When recoil-free γ-ray resonance absorption by osmium-189 in strontium magnesium osmium oxide Sr3MgOs2O9 (P-3m1) is calculated with DFT (r2SCAN), the nuclear quadrupole coupling constant of osmium is -0.50 mm/s, the principal component of the electric field gradient at the osmium site is -0.70 ×10²¹ V/m² and the EFG asymmetry (Os) is 0.00.
We ran DFT (r2SCAN) on recoil-free γ-ray resonance absorption by osmium-189 in cesium barium osmium oxide Cs2BaOs3O12 (R-3m) and found that its nuclear quadrupole coupling constant of osmium is -19.18 mm/s, its principal component of the electric field gradient at the osmium site is -26.9 ×10²¹ V/m² and its EFG asymmetry (Os) is 0.33.
When the 99Ru Mössbauer spectrum of BaY3Ru (Pmma) is calculated with DFT (r2SCAN), the nuclear quadrupole coupling constant of ruthenium is -0.77 mm/s, the principal component of the electric field gradient at the ruthenium site is -9.92 ×10²¹ V/m² and the EFG asymmetry (Ru) is 0.37.
We ran r2SCAN+rVV10 on recoil-free γ-ray resonance absorption by osmium-189 in lithium osmium chloride LiOsCl6 (C2/m) and found that its nuclear quadrupole coupling constant of osmium is -4.00 mm/s, its principal component of the electric field gradient at the osmium site is -5.61 ×10²¹ V/m² and its EFG asymmetry (Os) is 0.38.
When the 189Os Mössbauer spectrum of TmOsB4 (Pbam) is calculated with DFT (r2SCAN), the nuclear quadrupole coupling constant of osmium is 4.68 mm/s, the principal component of the electric field gradient at the osmium site is 6.57 ×10²¹ V/m² and the EFG asymmetry (Os) is 0.60.
When the 189Os Mössbauer spectrum of Fr3OsF7 (P4/mbm) is calculated with DFT (r2SCAN), the nuclear quadrupole coupling constant of osmium is 33.09 mm/s, the principal component of the electric field gradient at the osmium site is 46.5 ×10²¹ V/m² and the EFG asymmetry (Os) is 0.10.
When recoil-free γ-ray resonance absorption by osmium-189 in Cs2OsO2Br4 (I4/mmm) is calculated with r2SCAN+rVV10, the nuclear quadrupole coupling constant of osmium is -51.84 mm/s, the principal component of the electric field gradient at the osmium site is -72.8 ×10²¹ V/m² and the EFG asymmetry (Os) is 0.00.
We ran r2SCAN+rVV10 on recoil-free γ-ray resonance absorption by osmium-189 in lead osmium fluoride PbOsF7 (P-1) and found that its nuclear quadrupole coupling constant of osmium is 2.56 mm/s, its principal component of the electric field gradient at the osmium site is 3.59 ×10²¹ V/m² and its EFG asymmetry (Os) is 0.11.